P4/nmm strontium hydride bromide (001) with a Fm-3m titanium nitride (100) overlayer by r²SCAN+rVV10 => shortest nearest-neighbour distance across the interface 3.01 Å, interface dipole Δ 0.161 eV